[transition-state theory on RPBE with r2SCAN+rVV10's prefactor] Mg adatom at a close-packed Pt(100) step (remark: the same calculation in r2SCAN+rVV10 missed its lab check on barriers; the prefactor is assumed, and may be tenfold off): per-path rate constant for interlayer exchange down the step at 25 °C = 0.0097 s⁻¹, per-path rate constant for interlayer exchange down the step at 100 °C = 9.0 s⁻¹, per-path rate constant for interlayer exchange down the step at 250 °C = 22000 s⁻¹, per-path rate constant for interlayer exchange down the step at 400 °C = 1.6e+06 s⁻¹
[harmonic transition-state theory on RPBE//rev-vdW-DF2] the reaction IrCl(CO)* → IrCl* + CO* on Si-terminated IrSi(011) (axes b < a < c) precovered with 2.5 Cl per nm², 1.57 nm² cell: lg(k_rev/s⁻¹) at 300 °C, site-normalised, unit coverages = 10.5